CKNSe (space group P2₁/c) by r2SCAN+rVV10 => average Bader volume per K atom 21.3 Å3, average Bader volume per C atom 11.5 Å3, average Bader volume per N atom 21.8 Å3, average Bader volume per Se atom 38.0 Å3
Ba₃O₄Sr (space group Pm3̄m) by DFT-r2SCAN => average Bader volume per Ba atom 24.3 Å3, average Bader volume per Sr atom 18.9 Å3, average Bader volume per O atom 17.8 Å3
AgGa₃Mg₂ (space group Fmmm) by DFT-r2SCAN => average Bader volume per Mg atom 6.6 Å3, average Bader volume per Ag atom 26.1 Å3, average Bader volume per Ga atom 23.2 Å3
GeLaRe₄Si (space group Amm2) by DFT-r2SCAN => average Bader volume per La atom 20.9 Å3, average Bader volume per Re atom 16.9 Å3, average Bader volume per Ge atom 19.3 Å3, average Bader volume per Si atom 16.8 Å3
Au₂InLa₂ (space group P4/mbm) by DFT-r2SCAN => average Bader volume per La atom 22.7 Å3, average Bader volume per Au atom 28.7 Å3, average Bader volume per In atom 31.1 Å3
B₂Ir₅Mn₂Si (space group P4/mbm) by DFT-r2SCAN => average Bader volume per Mn atom 9.9 Å3, average Bader volume per Ir atom 16.9 Å3, average Bader volume per Si atom 8.5 Å3, average Bader volume per B atom 6.1 Å3
B₆O₁₆Pb₃Si₂ (space group P1̄) by DFT-r2SCAN => average Bader volume per Pb atom 20.6 Å3, average Bader volume per Si atom 2.7 Å3, average Bader volume per B atom 1.3 Å3, average Bader volume per O atom 13.7 Å3
HfP2O6F2 (space group P-3m1) by r2SCAN+rVV10 => average Bader volume per Hf atom 9.8 Å3, average Bader volume per P atom 2.7 Å3, average Bader volume per O atom 16.7 Å3, average Bader volume per F atom 14.9 Å3
AuNb₂Ta (space group Cmmm) by DFT-r2SCAN => average Bader volume per Ta atom 17.9 Å3, average Bader volume per Nb atom 16.5 Å3, average Bader volume per Au atom 20.0 Å3
Pd3Bi2Sb2 (space group C2/m) by DFT-r2SCAN => average Bader volume per Pd atom 19.4 Å3, average Bader volume per Bi atom 26.6 Å3, average Bader volume per Sb atom 24.7 Å3
Au₂NiTi (space group Pmmn) by DFT-r2SCAN => average Bader volume per Ti atom 9.6 Å3, average Bader volume per Ni atom 12.7 Å3, average Bader volume per Au atom 19.0 Å3
FeMn₃ (space group Pmmm) by DFT-r2SCAN => average Bader volume per Mn atom 13.1 Å3, average Bader volume per Fe atom 13.6 Å3
Al₃CaO₇Y (space group Cmm2) by DFT-r2SCAN => average Bader volume per Ca atom 12.5 Å3, average Bader volume per Y atom 13.0 Å3, average Bader volume per Al atom 3.4 Å3, average Bader volume per O atom 16.2 Å3
Ti6Ni5Zn (space group C2/m) by DFT-r2SCAN => average Bader volume per Ti atom 10.5 Å3, average Bader volume per Ni atom 17.0 Å3, average Bader volume per Zn atom 16.2 Å3
F₄GaIn (space group C2/c) by r2SCAN+rVV10 => average Bader volume per In atom 33.0 Å3, average Bader volume per Ga atom 6.6 Å3, average Bader volume per F atom 14.9 Å3
Ba₃Cu₂In₉ (space group Immm) by DFT-r2SCAN => average Bader volume per Ba atom 27.9 Å3, average Bader volume per Cu atom 20.8 Å3, average Bader volume per In atom 28.8 Å3